DFT results

compound & space group & system & functional & remark & result \\
\hline
HfZr5NbN7 & R3m & neutral Hf-on-Zr antisite (site 4 of 5), 42-atom cell & DFT (LDA) & - & mean density of states in a window of roughly ±0.4 eV centred on E_F 0.333 states/eV per atom \\
monoclinic In3Al3As2Sb4 & Cm, No. 8 & neutral vacancy on the Al sublattice (next to 2 As and 2 Sb), 36-atom simulation cell, with respect to the elemental phases & PBEsol+D3(BJ) & doubtful: it includes the strain energy of another functional's geometry & formation energy 2.12 eV \\
(110) tetragonal WMn2Ga surface & P4/mmm, No. 123 & 6.3 Å slab & DFT-PBEsol & - & magnetic moment 0.65 μ_B/atom \\
monoclinic TaNi2Te3 & P21/m, No. 11 & two-dimensional structure, 1 ML & DFT (LDA) & doubtful: it includes the strain energy of another functional's geometry & heat of formation -0.18 eV/atom \\
triclinic In2Ta2CO7 & P1, No. 1 & distant dopant pair & DFT-HSE06 & doubtful & computed largest energy gap near the Fermi level 1.715 eV \\
cubic Co3Sn7 & Im-3m, No. 229 & - & AM05 & - & mean density of states in a window of roughly ±0.4 eV centred on E_F 0.476 states/eV per atom \\
(110) cubic TaRuCoGa surface & F-43m, No. 216 & 6.4 Å slab & DFT-PBEsol & - & work function 4.69 eV \\
CeZn5 & P6/mmm & - & DFT-HSE06 & - & mean density of states in a window of roughly ±0.4 eV centred on E_F 0.305 states/eV per atom; maximum atom-resolved spin moment 0.976 Bohr magnetons \\
(010) monoclinic TaNbNi2Al4 surface & Cm, No. 8 & 5.6 Å slab & PET-OMat-S (machine-learned potential) & - & surface energy σ 1.74 J m⁻² \\
tetragonal Sr2Ag4ZnSn3 & P-4m2, No. 115 & neutral vacancy on the Ag sublattice (site 2 of 3), 30-atom simulation cell, with respect to the elemental phases & vdW-DF3-opt2 & doubtful: it includes the strain energy of another functional's geometry & formation energy 0.75 eV \\
hexagonal TiZnGa & P63/mmc, No. 194 & Cd substituting for Zn, dopant: Cd, 25% & DFT-r2SCAN & doubtful: the average over energy may be far from the value at the Fermi level itself, and can even change the other way & mean density of states in a window of roughly ±0.4 eV centred on E_F 0.455 states/eV per atom \\
rhombohedral ordered Zr0.25Ti0.75Te2 & R-3m, No. 166 & - & DFT (LDA) & - & mean atomic volume 27.3 Å³ per atom \\
CuAlSe2 & P42/m & (101) surface, 8.3 Å film & DFT-PBEsol & - & surface energy σ 0.39 J m⁻² \\
cubic K3ReH6 & Fm-3m, No. 225 & - & DFT (LDA) & - & maximum atom-resolved spin moment 0.692 Bohr magnetons \\
tetragonal RbClF & I4/mmm, No. 139 & neutral vacancy on the F sublattice, 30 atoms/cell & DFT-HSE06 & - & computed largest energy gap near the Fermi level 2.535 eV; computed HOMO-LUMO gap 2.535 eV; net spin magnetic moment per cell 1 Bohr magnetons; maximum atom-resolved spin moment 0.497 Bohr magnetons \\
Rh5Sn7 & I4mm & neutral Sn-on-Rh antisite (10-fold site), 36-atom cell, Sn-rich & rev-vdW-DF2 & doubtful: it includes the strain energy of another functional's geometry & formation energy 1.83 eV \\
YScO4 & Cm & (010) surface, 3.5 Å film & MACE-MPA-0 (machine-learned potential) & - & surface energy σ 1.00 J m⁻² \\
trigonal WMo2SnS8 & P3m1, No. 156 & neutral interstitial O, 36-atom simulation cell, with respect to the elemental phases & r2SCAN+rVV10 & - & formation energy -0.42 eV \\
monoclinic CsVS2 & C2/c, No. 15 & - & DFT (LDA) & - & magnetic moment 0.10 μ_B/atom \\
monoclinic GaSe & Cm, No. 8 & - & r2SCAN+D3(BJ) & - & VRH shear modulus G 19.70 GPa; Hill Young's modulus E_H 48.82 GPa; isotropic Poisson ratio (VRH) 0.239 \\
ordered Cd0.5Zn0.5S & - & (110) slab, thickness ≈ 10 Å, indexed as {21-30} in the underlying hexagonal cell, Te substituted for the outermost S & DFT-HSE06 & - & computed bandgap 2.26 eV \\
HfS2Cl2 & - & Te substituting for Cl in a sheet, on 1 of 12 sublattice sites & MACE-MPA-0 (machine-learned potential) & - & substitution energy 2.53 eV \\
(10-11) rhombohedral MgHfO3 surface & R-3, No. 148 & 13.1 Å slab & DFT-HSE06 & - & computed bandgap 5.25 eV \\
(001) monoclinic ScCuSe2 surface & C2/m, No. 12 & 11.7 Å slab & DFT-HSE06 & - & conduction band minimum below the vacuum level 3.55 eV \\